PBEsol predicts that the (100) face of MnSi2VY (space group I-4m2, no. 119) (3.8 Å thin film) (remark: doubtful) has a net magnetization of 0.05 μB per atom.